Computed values

compound; symmetry; method; volume [A^3/atom]
Nb4Co3Ir; I4/mmm; DFT (LDA); 13.9
Cu2GeSSe2; Cmc21; vdW-DF-C09; 20.8
orthorhombic Hg3ZnTe4 (mercury zinc telluride); Amm2; DFT (LDA); 32.2
Hf2Cl4IBr3; P1; HSE06+D3; 33.4